Simulation summary

Formula; Case; Method; Remark; Result
amorphous In-Zn oxide (In:Zn = 5:1); "In atom (bonded to 5 O; 3.98 Å from the defect) at an O vacancy holding one H (charge +1; as H on metal; the missing O was bonded to 3 In; nearest metals In at 1.9 Å, In at 2.0 Å, In at 2.1 Å, In at 3.6 Å and In at 3.7 Å)"; HSE06 on r²SCAN geometries; "such values missed their lab check, which had only other elements; a learned potential made the glass"; quadrupole coupling C_Q of ¹¹⁵In 276 MHz
a-InGaZnO (In:Ga:Zn = 4:1:1); "In atom (bonded to 6 O; to 5 O without the defect; 2.72 Å from the defect) at interstitial H (charge -1; as a hydroxyl; nearest metals Zn at 2.4 Å, In at 2.6 Å, In at 2.7 Å, In at 3.0 Å and In at 3.3 Å)"; r2SCAN; "such values missed their lab check, which had only other elements; a learned potential made the glass; metals trap two of the electrons, and in HSE06 such forms are almost never as stable as charge +1; includes a lasting rearrangement of the glass"; "quadrupole coupling C_Q of ¹¹⁵In -114 MHz; field-gradient asymmetry η 0.35"